* Na₄CoO₄ (P-1), Vac_Na× (site 1 of 4), 36-atom cell: DFT (r2SCAN) (remark: not the ground state) M_tot per cell 19 μ_B, largest atomic spin magnetic moment 3.063 μ_B
* Ge₂Sb₄SeTe₇ (Cm), Ti_Sb (site 1 of 4), 1 in 12: rVV10 M_tot per cell 1 μ_B, largest atomic spin magnetic moment 0.870 μ_B
* Ca3Ag3As2Sb (P31m), Au substituting for Ag, 1 in 18: r2SCAN+SOC theoretical electronic gap between occupied and empty levels 0.108 eV
* La₃Rh₂C₂N₃ (I4/mmm), Vac_La× (6-fold site), 50-atom cell: DFT (r2SCAN) electronic DOS in a window of about ±0.4 eV centered on the Fermi energy 0.249 states/eV per atom
* SnPbSeTe (I-4m2): DFT (PBEsol) cell volume per atom 30 A^3/atom
* TaNbCu₂Al₂ (Amm2), Al_Cu× (site 2 of 3), 36-atom cell, from the pure elements: DFT (r2SCAN) ΔE_f -0.1 eV
* HfTaSn₂S₈ (C2/m), In_Sn, 1 in 4: OFR2 electronic DOS in a window of about ±0.4 eV centered on the Fermi energy 0.348 states/eV per atom
* AuAg4 (I4/mmm), (001) surface, 10.3 Å film: MS-B86bl electronic DOS in a window of about ±0.2 eV centered on the Fermi energy 0.247 states/eV per atom
* BaPd₂Al₉ (P6/mmm): vdW-DF3-opt1 electronic DOS in a window of about ±0.4 eV centered on the Fermi energy 0.353 states/eV per atom
* CaMgScIn (F-43m): DFT (r2SCAN) lattice constant a 7.397 Å
* C15 TaCr₂, Mo_Ta, 1 in 8: DFT (r2SCAN) electronic DOS in a window of about ±0.4 eV centered on the Fermi energy 1.020 states/eV per atom
* CdZnTe₂ (P-4m2): mBEEF theoretical widest DOS gap near the Fermi level E_F 1.336 eV, theoretical electronic gap between occupied and empty levels 1.336 eV